Compound; Case; Method; Remark; Result
reaction Mo(CH2CHCH2)Cp(CO)2* + O* → Mo(CH2CCH2)Cp(CO)2* + OH* on Mo(321); -; harmonic transition-state theory on r²SCAN+rVV10//rev-vdW-DF2; "the same calculation in rev-vdW-DF2 missed its lab check on barriers; the barrier may be far too high, as the path may not begin at the reactant's lowest pose; only an estimate, as no saddle converged"; "base-10 logarithm of the per-site forward rate constant in s⁻¹ at 200 °C and unit coverages -5.9; base-10 logarithm of the per-site forward rate constant in s⁻¹ at 300 °C and unit coverages -2.4; base-10 logarithm of the per-site forward rate constant in s⁻¹ at 400 °C and unit coverages 0.1; base-10 logarithm of the per-site reverse rate constant in s⁻¹ at 300 °C and unit coverages -0.3"
CH3CH(CH3)OH* decomposition to CH3C(CH3)OH* + H* over Ru(0001) in the presence of coadsorbed ethylcyclopentadienyl (EtCp) at 1.9 nm⁻²; 1.59 nm² cell; harmonic transition-state theory on RPBE//rev-vdW-DF2; "may be too fast, as any rise to the separated fragments isn't counted; the reactant is unbound in this method, so this means little"; "lg(k_fwd/s⁻¹) at 200 °C -2.0; lg(k_fwd/s⁻¹) at 300 °C 0.4; lg(k_fwd/s⁻¹) at 400 °C 2.2"